Computed values

At the revTPSS level, Al3BP4 [Amm2] shows a volume of 18 Å³/atom. According to PBEsol, PbMg3TeSSe2 [Cm, monoclinic] (remark: without LO-TO splitting) has a top optical phonon of 322 cm-1. At the mTASK level, Ba4P2IBr [P2/m, monoclinic] (remark: doubtful) shows a hole mass (harmonic mean over directions) of 2.438 m_e. At the N12 level, La2ScCu [P4mm, tetragonal] (remark: doubtful) shows a density of states within about 0.2 eV of the Fermi level of 1.546 states/eV per atom. According to PBEsol, TiZrNi [I4mm, tetragonal] has a volume of 16 Å³/atom. At the r²SCAN+D3(BJ)-ATM level, Be2CdZnS4 [P3m1] shows an energy of formation of -1.0 eV/atom. At the HISS level, PdTe5 [P2/m] (+5.4% shear strain between [100] and [010]) shows a calculated band gap of 0.0 eV. According to TPSS, BeAg2SnTe4 [I-42m, tetragonal] has a density of states within about 0.2 eV of the Fermi level of 0.149 states/eV per atom. According to LDA, BaBiBS4 [C2/m, monoclinic] (remark: doubtful: it includes the strain energy of another functional's geometry) has an energy of formation of -1.0 eV/atom. At the HSEsol level, Hf2CTe [R-3m, rhombohedral] shows a calculated band gap of 0.0 eV. According to HSE06, TaGe2 [I4/mmm, tetragonal] has a density of states within about 0.2 eV of the Fermi level of 0.221 states/eV per atom and a mean Fermi velocity of 9.689 10⁵ m/s. At the HSE06 level, Sc3CoAl3Si2 [P-62m, hexagonal] shows a volume of 16 Å³/atom. At the LDA (VWN) level, HgZn5S3Se3 [P3m1, trigonal] shows a calculated band gap of 0.6 eV. At the HSE06 level, La2MnO4 [I4/mmm, tetragonal] shows a net moment of 0.0 μB/atom. According to PBEsol, Ba2MoCuN [P4/mmm] has an elastic Debye temperature of 235.6 K. At the PET-MAD-S 1.6+D3(BJ) (machine-learned potential) level, Bi2Te2O7 [C2/m, monoclinic] (-1% [100] uniaxial strain) shows a volume of 16 Å³/atom.